DFT results

compound & symmetry & case & functional & remark & result & experiment \\
\hline
Cu3Au-type MnPt$_3$ & - & Co atom occupying a Mn lattice site, 1-in-8 replacement & optB88-vdW & doubtful & density of states within about 0.4 eV of the Fermi level 0.908 states/eV per atom & - \\
SrIn5 & P6/mmm & (10-10) surface, 17.9 Å film & DFT (PBEsol) & - & surface energy 0.7 J/m2 & - \\
V5O12 & P1 & - & DFT (PBEsol) & - & largest spin moment on one atom 0.424 μB & - \\
Fr$_2$NiO$_2$ & I4/mmm, tetragonal & F atom occupying an O lattice site, 1-in-10 replacement & DFT (PBEsol) & - & net spin moment of the cell 9 μB; largest spin moment on one atom 1.180 μB & - \\
AgAs$_2$ & P2$_1$/c, monoclinic & (001) surface plane, 3.9 Å thick layer & r2SCAN meta-GGA & - & work function 5.1 eV & - \\
ScAlN$_2$ & C2/m, monoclinic & Sn atom occupying an Al lattice site (site 3 of 3), 1-in-8 replacement & LAK & doubtful: it includes the strain energy of another functional's geometry & substitution energy 4.5 eV & - \\
Sn$_2$Ge$_2$S$_3$Se$_5$ & Pm, monoclinic & two-dimensional (2D) nanosheet, 1-layer slab & r2SCAN+D3(BJ) & doubtful & ionization potential 6.4 eV & - \\
Ir$_2$HgO$_6$ & P$\bar{3}$1m, trigonal & neutral Ir monovacancy, simulation box of 27 atoms & HSE06 hybrid DFT & doubtful & net spin moment of the cell 1.045 μB; largest spin moment on one atom 1.116 μB & - \\
SrHfSb$_2$ & R$\bar{3}$m, rhombohedral & - & DFT (PBEsol) & - & volume 29 Å³/atom & - \\
Zr2VPdN & P4/mmm & C substituting for N, 1 in 6 & BEEF-vdW & - & spin polarisation near the Fermi level -15.13 %; largest spin moment on one atom 0.920 μB & - \\
CuBiS$_2$ & R$\bar{3}$m, rhombohedral & (11$\bar{2}$0) surface plane, 10.4 Å thick layer & r2SCAN+rVV10 & - & electron affinity 4.2 eV & - \\
ScCuOS & P4/nmm, tetragonal & (101) surface plane, 9.9 Å thick layer & HISS & - & ionization potential 5.4 eV & - \\
Al$_2$PSb & R3m, rhombohedral & Ge atom occupying a Sb lattice site (site 2 of 2), 1-in-8 replacement & r2SCAN meta-GGA & doubtful: the moment doesn't fit the electron count, so bands are partly filled on this k-mesh & net spin moment of the cell 0.556 μB; largest spin moment on one atom 0.068 μB & - \\
LiCl & P42/mnm & - & HSE06 hybrid DFT & - & calculated smallest direct gap 7.284 eV & LiCl (rock salt, Fm-3m): band gap 9.4 eV (mostly low-temperature values) \\
Sc$_3$FeIn$_3$Ge$_2$ & P$\bar{6}$2m, hexagonal & (10$\bar{1}$0) surface plane, 6.1 Å thick layer & r2SCAN meta-GGA & doubtful: it includes the strain energy of another functional's geometry & surface energy 0.9 J/m2 & - \\
Co5NiSe8 & I-4m2 & neutral O interstitial, 28-atom cell, from the pure elements & r2SCAN+rVV10 & doubtful: it includes the strain energy of another functional's geometry & formation energy -0.1 eV & - \\
SrTlO2Br & P21/m & - & TASK & - & electron effective mass 0.87 m_e & - \\
scheelite-type YVO4 & I41/a & P substituting for O, 1 in 16 & DFT-LDA & doubtful & calculated widest gap near the Fermi level 0.536 eV & undoped YVO4 (I41/amd): optical gap 4.0 eV (approximate absorption edge) \\
Hg3SeTe2 & Imm2 & - & MS-PBEl & - & calculated gap between filled and empty levels 0.000 eV & - \\
Hf$_2$Te$_3$Se$_5$ & Pm, monoclinic & - & r2SCAN meta-GGA & - & formation energy -0.8 eV/atom & - \\
SrScCuSSe2 & Cmcm & (110) surface, 3.7 Å film & HSE06 hybrid DFT & - & calculated band gap 2.0 eV & - \\
BaO$_2$ & Cmce, orthorhombic & S atom occupying an O lattice site (site 1 of 2), 1-in-16 replacement & r2SCAN meta-GGA & - & substitution energy 0.5 eV & - \\
1T-PtS$_2$ & P$\bar{3}$m1, trigonal & Re atom occupying a Pt lattice site, 1-in-9 replacement & PET-OMat-S (machine-learned potential) & doubtful: it includes the strain energy of another functional's geometry & substitution energy 1.1 eV & - \\
WCo2Ni & P4/mmm & Ag substituting for Ni, 1 in 8 & optB86b-vdW & doubtful: the average over energy may be far from the value at the Fermi level itself, and can even change the other way & density of states within about 0.4 eV of the Fermi level 0.930 states/eV per atom & - \\
MnFe$_3$Ni & R3m, rhombohedral & - & DFT (PBEsol) & doubtful & volume 10 Å³/atom & - \\
Gd$_2$Pd$_6$In & P$\bar{3}$m1, trigonal & - & r2SCAN meta-GGA & - & transverse speed of sound in a polycrystal 1.518 km/s; elastic Debye temperature 191.9 K & - \\
Ag3Al & - & (11-20) film, about 9 Å thick & DFT (PBEsol) & doubtful & work function 4.4 eV & - \\
Mn2Fe4Ni & R-3m & (11-20) surface, 6.0 Å film & DFT (PBEsol) & doubtful & mean distance to the nearest neighbour 2.369 Å; distance between the film's outermost nuclei 4.950 Å; shortest distance between two atoms 2.320 Å & - \\
In$_4$S$_2$Se$_3$Te & Pm, monoclinic & two-dimensional (2D) nanosheet, 2L & HSE06+D3 & - & mean distance to the nearest neighbour 2.567 Å; height between the outermost atoms 16.72 Å; mean spacing of the layers 9.884 Å & - \\
ZnN2O6 & Pa-3 & neutral Zn vacancy, 36-atom cell & DFT (PBEsol) & - & calculated widest gap near the Fermi level 3.213 eV; calculated gap between filled and empty levels 0.000 eV & - \\
Fe$_6$B$_2$Si & Immm, orthorhombic & - & TM & - & density of states within about 0.4 eV of the Fermi level 0.809 states/eV per atom; spin polarisation near the Fermi level -25.14 %; largest spin moment on one atom 1.902 μB & - \\
InAl$_3$N$_2$P$_2$ & P3m1, trigonal & (11$\bar{2}$0) surface plane, 7.0 Å thick layer & r2SCAN meta-GGA & - & electron affinity 3.9 eV & - \\